Computed values

1. free-standing Hf0.5Zr0.5O2 slab (parent phase: tetragonal P42/nmc, orientation: (112), cation layers: 8), orientation given in the axes of a 3.6 × 3.6 × 5.2 Å cell, Hf planes alternating with Zr planes, 2 H2O per surface, in-plane cell area 37 Å²: r²SCAN+rVV10 (remark: not checked against measurements; it may have no barrier to the lower form; sensitive to the arrangement of H; only metastable) out-of-plane distance between metal-ion layers 7 and 8, numbered from the termination with the higher vacuum level 1.670 Å